Simulation summary

HSE06 + SOC run on LaZr2F11 [Ibam], holes (remark: The holes are so heavy that they may hop rather than move in bands, which the calculation assumes) finished: (PF/τ)_max (300 K) = 5.5 ×10¹⁰ W/(m K² s), (PF/τ)_max (600 K) = 6.7 ×10¹⁰ W/(m K² s), (PF/τ)_max (900 K) = 6.9 ×10¹⁰ W/(m K² s)